DFT results

| Compound | Case | Method | F-In distance at the transition state (a bond that the reaction forms) [Å] | Ti-O distance at the transition state (a bond that the reaction forms) [Å] | Ti-F distance at the transition state (a bond that the reaction breaks) [Å] | Lower bound on the transition state's imaginary frequency [cm-1] |
|---|---|---|---|---|---|---|
| clean In2O3(111) surface of the bixbyite phase | ligand transfer O* + TiF4 → O-TiF3* + F*, which hands F to a top In atom (originally bonded to 5 O), lateral cell area of 1.78 nm² | r2SCAN+rVV10 | 3.31 | 1.80 | 2.72 | 120 |